{"compound": "Si(NH2)2F-NHSiH3 + H3PO4 reaction in water (Si–N bond breaking, silicon nitride cluster model)", "system": "3 further explicit waters, etchant at 1 mol/L, associative path", "method": "r2SCAN-D4/SMD//B3LYP-D4", "remark": "this method missed its lab check; probably overstates the barrier, as another protonated group would leave first; ωB97M-V's Si-N barriers are far below those from measured etch rates", "activation free energy at 25 °C (largest rise from the reactants or any earlier minimum) [kJ/mol]": 26.4, "log10 of the Eyring rate constant per bond (s⁻¹) at 25 °C and 1 M etchant": 8.2}
{"compound": "Si–H cleavage of Si(OH)2F-H by F⁻ (in water)", "system": "3 further explicit waters, etchant at 1 mol/L, associative path", "method": "ωB97M-V/C-PCM//B3LYP-D4", "remark": "this method missed its lab check", "activation free energy at 25 °C (largest rise from the reactants or any earlier minimum) [kJ/mol]": 75.9, "log10 of the Eyring rate constant per bond (s⁻¹) at 25 °C and 1 M etchant": -0.5}
{"compound": "aqueous cleavage of the Al-N bond of [Al(OH)3-NH2]⁻ (a cluster model of AlN in an alkali) by H2O2 (keeping its O-O bond)", "system": "3 further explicit waters, etchant at 1 mol/L, a path on which the metal first binds the new group", "method": "DLPNO-CCSD(T)/CBS//B3LYP-D4 plus ωB97M-V/SMD solvation", "remark": "this method missed its lab check; the metal has fewer neighbors than in many solids, so may react far more easily than its film; the metal may hold too few waters; ωB97M-V's barriers on metals are below measured ones", "activation free energy at 25 °C (largest rise from the reactants or any earlier minimum) [kJ/mol]": 43.7, "log10 of the Eyring rate constant per bond (s⁻¹) at 25 °C and 1 M etchant": 5.1}
{"compound": "aqueous cleavage of the Ga-O bond of [Ga(OH)3-OSi(OH)3]⁻ (a cluster model of a silicate of Ga) by HF with H3O⁺", "system": "3 further explicit waters, etchant at 1 mol/L, its parts already together, a path on which the metal first binds the new group", "method": "r2SCAN-D4/SMD//B3LYP-D4", "remark": "this method missed its lab check; the metal has fewer neighbors than in many solids, so may react far more easily than its film; the metal may hold too few waters; ωB97M-V's barriers on metals are below measured ones; forms with a further bridge, which can be much lower, were left out", "activation free energy at 25 °C (largest rise from the reactants or any earlier minimum) [kJ/mol]": 25.9, "decadic logarithm of the Eyring–Polanyi rate per bond in s⁻¹ at 25 °C with the pre-formed etchant complex at 1 mol dm⁻³": 8.3}
{"compound": "cleavage of the Si-O bond in the hydrogen silsesquioxane model cluster SiH2(OH)-OSiH3 by aqueous HF", "system": "3 further explicit waters, etchant at 1 mol/L, associative path", "method": "ωB97M-V/SMD//B3LYP-D4", "remark": "this method missed its lab check", "activation free energy at 25 °C (largest rise from the reactants or any earlier minimum) [kJ/mol]": 47.2, "log10 of the Eyring rate constant per bond (s⁻¹) at 25 °C and 1 M etchant": 4.5, "per-bond log_10(k_TST/L mol⁻¹ s⁻¹) at 25 °C in the dilute limit": 4.5}
{"compound": "aqueous cleavage of the Si-N bond of SiCl(OH)2-NHSiH3 (a cluster model of nitride with leftover Cl) by HF", "system": "3 further explicit waters, etchant at 1 mol/L, associative path", "method": "ωB97M-V/C-PCM//B3LYP-D4", "remark": "this method missed its lab check; ωB97M-V's Si-N barriers are far below those from measured etch rates", "activation free energy at 25 °C (largest rise from the reactants or any earlier minimum) [kJ/mol]": 50.8, "log10 of the Eyring rate constant per bond (s⁻¹) at 25 °C and 1 M etchant": 3.9}
{"compound": "Si–O bond cleavage in SiH2(OH)–OSiH3 (HSQ cluster model) by OH⁻ in aqueous solution", "system": "3 further explicit waters, etchant at 1 mol/L, associative path", "method": "ωB97M-V/SMD//B3LYP-D4", "remark": "this method missed its lab check", "activation free energy at 25 °C (largest rise from the reactants or any earlier minimum) [kJ/mol]": 48.8, "log10 of the Eyring rate constant per bond (s⁻¹) at 25 °C and 1 M etchant": 4.2, "per-bond log_10(k_TST/L mol⁻¹ s⁻¹) at 25 °C in the dilute limit": 6.7}
{"compound": "Si(NH2)2(OH)-NH2 + H3PO4 reaction in water (Si–N bond breaking, silicon nitride cluster model)", "system": "3 further explicit waters, etchant at 1 mol/L, an alternative to the lowest path found, associative path", "method": "LC-ωPBE-D3(BJ)/SMD//B3LYP-D4", "remark": "this method missed its lab check; ωB97M-V's Si-N barriers are far below those from measured etch rates", "activation free energy at 25 °C (largest rise from the reactants or any earlier minimum) [kJ/mol]": 48.5}
{"compound": "breaking of the Si-O bond in a cluster model of SiO2, Si(OSiH3)2Cl-OSiH3, on reaction with OH⁻ in the aqueous phase", "system": "3 further explicit waters, etchant at 1 mol/L, associative path", "method": "ωB97M-V/C-PCM//B3LYP-D4", "remark": "this method missed its lab check", "activation free energy at 25 °C (largest rise from the reactants or any earlier minimum) [kJ/mol]": 59.7, "log10 of the Eyring rate constant per bond (s⁻¹) at 25 °C and 1 M etchant": 2.3}
{"compound": "aqueous cleavage of the Ge-Si bond of Ge(OSiH3)3-SiH3 (a cluster model of SiGe under its native oxide) by HF", "system": "3 further explicit waters, etchant at 1 mol/L, a second alternative to the lowest path found, associative path", "method": "ωB97M-V/C-PCM//B3LYP-D4", "remark": "this method missed its lab check; ωB97M-V's barriers for Ge and SiGe are far above those from measured etch rates", "activation free energy at 25 °C (largest rise from the reactants or any earlier minimum) [kJ/mol]": 204.5}
{"compound": "reaction in water in which HO2⁻ oxidizes the Ge-H bond of GeH(SiH3)(OH)-H (a molecular model of SiGe)", "system": "3 further explicit waters, etchant at 1 mol/L, multistep oxidation", "method": "ωB97M-V/SMD//B3LYP-D4", "remark": "this method missed its lab check; probably too high, as this functional overestimates saddles with a long O-O bond; ωB97M-V's barriers for Ge and SiGe are far above those from measured etch rates", "activation free energy at 25 °C (largest rise from the reactants or any earlier minimum) [kJ/mol]": 113.7, "log10 of the Eyring rate constant per bond (s⁻¹) at 25 °C and 1 M etchant": -7.1, "per-bond log_10(k_TST/L mol⁻¹ s⁻¹) at 25 °C in the dilute limit": -7.1}
{"compound": "H2O2 oxidation of the Si–H bond of the Si model cluster Si(SiH3)3–H in water", "system": "3 further explicit waters, etchant at 1 mol/L, an alternative to the lowest path found, one-step oxidation", "method": "LC-ωPBE-D3(BJ)/SMD//B3LYP-D4", "remark": "this method missed its lab check; a closed shell was kept, though an open one is lower", "activation free energy at 25 °C (largest rise from the reactants or any earlier minimum) [kJ/mol]": 205.0}
{"compound": "the aqueous cleavage of the B-O bond of B(OH)2-OSi(OH)3 (a cluster model of borosilicate glass) by acetic acid", "system": "3 further explicit waters, etchant at 1 mol/L, associative path", "method": "PBE0-D3(BJ)/SMD//B3LYP-D4", "remark": "this method missed its lab check", "activation free energy at 25 °C (largest rise from the reactants or any earlier minimum) [kJ/mol]": 61.7, "log10 of the Eyring rate constant per bond (s⁻¹) at 25 °C and 1 M etchant": 2.0}
{"compound": "aqueous cleavage of the Ge-O bond of GeH2(SiH3)-OH (a cluster model of SiGe) by OH⁻", "system": "3 further explicit waters, etchant at 1 mol/L, associative path", "method": "LC-ωPBE-D3(BJ)/SMD//B3LYP-D4", "remark": "this method missed its lab check", "activation free energy at 25 °C (largest rise from the reactants or any earlier minimum) [kJ/mol]": 43.9, "log10 of the Eyring rate constant per bond (s⁻¹) at 25 °C and 1 M etchant": 5.1}
{"compound": "the aqueous cleavage of the Si-N bond of Si(OH)3-N(SiH3)2 (a cluster model of silicon nitride) by HF", "system": "3 further explicit waters, etchant at 1 mol/L, associative path", "method": "LC-ωPBE-D3(BJ)/SMD//B3LYP-D4", "remark": "this method missed its lab check; ωB97M-V's Si-N barriers are far below those from measured etch rates", "activation free energy at 25 °C (largest rise from the reactants or any earlier minimum) [kJ/mol]": 62.5, "log10 of the Eyring rate constant per bond (s⁻¹) at 25 °C and 1 M etchant": 1.9}
{"compound": "aqueous cleavage of the Ti-N bond of Ti(OH)3-NHTi(OH)3 (a cluster model of the oxidised surface of a nitride of Ti) by HO2⁻ (keeping its O-O bond)", "system": "3 further explicit waters, etchant at 1 mol/L, a path on which the metal first binds the new group", "method": "r2SCAN-D4/SMD//B3LYP-D4", "remark": "this method missed its lab check; a lower path may exist; the metal has fewer neighbors than in many solids, so may react far more easily than its film; the metal may hold too few waters; ωB97M-V's barriers on metals are below measured ones; forms with a further bridge, which can be much lower, were left out", "effective activation Gibbs energy at 25 °C (maximum rise above the lowest preceding minimum, reactants and off-path minima included) [kJ/mol]": 31.4, "log10 of the Eyring rate constant per bond (s⁻¹) at 25 °C and 1 M etchant": 7.3}
{"compound": "aqueous oxidation of the Si-H bond of Si(SiH3)(CH3)(OH)-H (a cluster model of silicon with carbon) by H2O2", "system": "3 further explicit waters, etchant at 1 mol/L, multistep oxidation", "method": "DLPNO-CCSD(T)/CBS//B3LYP-D4 plus ωB97M-V/SMD solvation", "remark": "this method missed its lab check", "activation free energy at 25 °C (largest rise from the reactants or any earlier minimum) [kJ/mol]": 125.6, "log10 of the Eyring rate constant per bond (s⁻¹) at 25 °C and 1 M etchant": -9.2}
{"compound": "aqueous cleavage of the Si-O bond of Si(CH3)3-OSi(OH)3 (a cluster model of a silylated oxide or low-k film) by HF with H3O⁺", "system": "3 further explicit waters, etchant at 1 mol/L, its parts already together, direct path with no adduct", "method": "PBE0-D3(BJ)/SMD//B3LYP-D4", "remark": "this method missed its lab check", "activation free energy at 25 °C (largest rise from the reactants or any earlier minimum) [kJ/mol]": 99.9, "decadic logarithm of the Eyring–Polanyi rate per bond in s⁻¹ at 25 °C with the pre-formed etchant complex at 1 mol dm⁻³": -4.7}
{"compound": "Zn(OH)(H2O)2-OSn(OH)3 + OH⁻ reaction in water (Zn-O cleavage, cluster model of In, Ga, Zn or Sn oxide, e.g. IGZO, ITO)", "system": "3 further explicit waters, etchant at 1 mol/L, hydrolysis", "method": "ωB97M-V/SMD//B3LYP-D4", "remark": "this method missed its lab check; the metal has fewer neighbors than in many solids, so may react far more easily than its film; the metal may hold too few waters; ωB97M-V's barriers on metals are below measured ones; forms with a further bridge, which can be much lower, were left out", "activation free energy at 25 °C (largest rise from the reactants or any earlier minimum) [kJ/mol]": 59.7, "log10 of the Eyring rate constant per bond (s⁻¹) at 25 °C and 1 M etchant": 2.3}
{"compound": "the aqueous cleavage of the Ti-N bond of Ti(OH)3-NHTi(OH)3 (a cluster model of the oxidised surface of a nitride of Ti) by HF with H3O⁺", "system": "3 further explicit waters, etchant at 1 mol/L, its parts already together, a path on which the metal first binds the new group", "method": "ωB97M-V/SMD//B3LYP-D4", "remark": "this method missed its lab check; the metal has fewer neighbors than in many solids, so may react far more easily than its film; the metal may hold too few waters; ωB97M-V's barriers on metals are below measured ones; forms with a further bridge, which can be much lower, were left out", "activation free energy at 25 °C (largest rise from the reactants or any earlier minimum) [kJ/mol]": 20.9, "decadic logarithm of the Eyring–Polanyi rate per bond in s⁻¹ at 25 °C with the pre-formed etchant complex at 1 mol dm⁻³": 9.1}
{"compound": "oxidation of the Ge–H bond in the SiGe cluster model GeH(SiH3)2–H by H2O2 in aqueous solution", "system": "3 further explicit waters, etchant at 1 mol/L, one-step oxidation", "method": "r2SCAN-D4/SMD//B3LYP-D4", "remark": "this method missed its lab check; B3LYP-D4 and ωB97M-V disagree, so the saddle may be misplaced; ωB97M-V's barriers for Ge and SiGe are far above those from measured etch rates", "activation free energy at 25 °C (largest rise from the reactants or any earlier minimum) [kJ/mol]": 87.8, "log10 of the Eyring rate constant per bond (s⁻¹) at 25 °C and 1 M etchant": -2.6}
{"compound": "aqueous oxidation of the Si-Si bond of SiH(OH)-SiH2 in the ring SiH(OH)(SiH2)4 (a cluster model of amorphous silicon) by H2O2", "system": "3 further explicit waters, etchant at 1 mol/L, multistep oxidation", "method": "r2SCAN-D4/SMD//B3LYP-D4", "remark": "this method missed its lab check", "activation free energy at 25 °C (largest rise from the reactants or any earlier minimum) [kJ/mol]": 54.7, "log10 of the Eyring rate constant per bond (s⁻¹) at 25 °C and 1 M etchant": 3.2}
{"compound": "aqueous-phase attack of the OH⁻ ion that cleaves the Si–N bond of SiH(OH)2-NHSiH3 (a cluster representing silicon nitride)", "system": "3 further explicit waters, etchant at 1 mol/L, associative path", "method": "ωB97M-V/SMD//B3LYP-D4", "remark": "this method missed its lab check; ωB97M-V's Si-N barriers are far below those from measured etch rates", "activation free energy at 25 °C (largest rise from the reactants or any earlier minimum) [kJ/mol]": 48.0, "log10 of the Eyring rate constant per bond (s⁻¹) at 25 °C and 1 M etchant": 4.4, "per-bond log_10(k_TST/L mol⁻¹ s⁻¹) at 25 °C in the dilute limit": 5.3}
{"compound": "the aqueous cleavage of the Si-N bond of Si(NH2)3-NHSiH3 (a cluster model of silicon nitride) by acid hydrolysis with H3O⁺", "system": "3 further explicit waters, etchant at 1 mol/L, an alternative to the lowest path found, associative path", "method": "r2SCAN-D4/SMD//B3LYP-D4", "remark": "this method missed its lab check; ωB97M-V's Si-N barriers are far below those from measured etch rates", "activation free energy at 25 °C (largest rise from the reactants or any earlier minimum) [kJ/mol]": 63.4}
{"compound": "Si–Si bond cleavage in the silicon cluster model Si(SiH3)2(OH)-SiH3 by HF2⁻ in the presence of NH4⁺ in aqueous solution", "system": "3 further explicit waters, etchant at 1 mol/L, its parts already together, associative path", "method": "ωB97M-V/SMD//B3LYP-D4", "remark": "this method missed its lab check", "activation free energy at 25 °C (largest rise from the reactants or any earlier minimum) [kJ/mol]": 87.5, "decadic logarithm of the Eyring–Polanyi rate per bond in s⁻¹ at 25 °C with the pre-formed etchant complex at 1 mol dm⁻³": -2.5}
{"compound": "the aqueous cleavage of the Si-O bond of Si(OH)3-OSi(OH)3 (a cluster model of SiO2) by HF with H3O⁺", "system": "3 further explicit waters, etchant at 1 mol/L, its parts already together, associative path", "method": "ωB97M-V/SMD//B3LYP-D4", "remark": "this method missed its lab check", "activation free energy at 25 °C (largest rise from the reactants or any earlier minimum) [kJ/mol]": 58.0, "decadic logarithm of the Eyring–Polanyi rate per bond in s⁻¹ at 25 °C with the pre-formed etchant complex at 1 mol dm⁻³": 2.6}
{"compound": "breaking of the Al-O bond in a cluster model of Al2O3, Al(OH)2(H2O)-OAl(OH)2(H2O), on reaction with H2PO4⁻ in the aqueous phase", "system": "3 further explicit waters, etchant at 1 mol/L, an alternative to the lowest path found, a path on which the metal first binds the new group", "method": "ωB97M-V/C-PCM//B3LYP-D4", "remark": "this method missed its lab check; the metal has fewer neighbors than in many solids, so may react far more easily than its film; the metal may hold too few waters; ωB97M-V's barriers on metals are below measured ones; forms with a further bridge, which can be much lower, were left out", "activation free energy at 25 °C (largest rise from the reactants or any earlier minimum) [kJ/mol]": 40.3}
{"compound": "HF2⁻-induced B–O cleavage of the anionic cluster [B(OH)F2-OSiH3]⁻ (a borosilicate glass model) in water", "system": "3 further explicit waters, etchant at 1 mol/L, dissociative path", "method": "ωB97M-V/SMD//B3LYP-D4", "remark": "this method missed its lab check; continuum solvation is poor at so high a charge; rough, as its top isn't a saddle", "activation free energy at 25 °C (largest rise from the reactants or any earlier minimum) [kJ/mol]": 86.4, "log10 of the Eyring rate constant per bond (s⁻¹) at 25 °C and 1 M etchant": -2.3, "per-bond log_10(k_TST/L mol⁻¹ s⁻¹) at 25 °C in the dilute limit": -2.3}
{"compound": "HF-mediated Si–N bond scission in the SiCN model cluster Si(OH)3-N(CH3)2 in water", "system": "3 further explicit waters, etchant at 1 mol/L, associative path", "method": "ωB97M-V/SMD//B3LYP-D4", "remark": "this method missed its lab check; ωB97M-V's Si-N barriers are far below those from measured etch rates", "activation free energy at 25 °C (largest rise from the reactants or any earlier minimum) [kJ/mol]": 18.5, "log10 of the Eyring rate constant per bond (s⁻¹) at 25 °C and 1 M etchant": 9.6}
{"compound": "breaking of the Si-O bond in a cluster model of SiO2, Si(OH)2F-OSiH3, on reaction with H2PO4⁻ in the aqueous phase", "system": "3 further explicit waters, etchant at 1 mol/L, associative path", "method": "ωB97M-V/SMD//B3LYP-D4", "remark": "this method missed its lab check", "activation free energy at 25 °C (largest rise from the reactants or any earlier minimum) [kJ/mol]": 44.4, "log10 of the Eyring rate constant per bond (s⁻¹) at 25 °C and 1 M etchant": 5.0, "per-bond log_10(k_TST/L mol⁻¹ s⁻¹) at 25 °C in the dilute limit": 5.0}
{"compound": "aqueous reaction of [B(OH)2F-F]⁻ with H2O, aided by HF, that breaks the B–F bond", "system": "3 further explicit waters, etchant at 1 mol/L, dissociative path", "method": "r2SCAN-D4/SMD//B3LYP-D4", "remark": "this method missed its lab check", "activation free energy at 25 °C (largest rise from the reactants or any earlier minimum) [kJ/mol]": 44.2, "log10 of the Eyring rate constant per bond (s⁻¹) at 25 °C and 1 M etchant": 5.1}
{"compound": "the aqueous cleavage of the Si-H bond of Si-H at a corner of a ten-atom cage cut from silicon and capped with H, as on a (111) face (a cluster model of silicon) by HF2⁻", "system": "3 further explicit waters, etchant at 1 mol/L, associative path", "method": "LC-ωPBE-D3(BJ)/SMD//B3LYP-D4", "remark": "this method missed its lab check", "activation free energy at 25 °C (largest rise from the reactants or any earlier minimum) [kJ/mol]": 135.5, "log10 of the Eyring rate constant per bond (s⁻¹) at 25 °C and 1 M etchant": -10.9}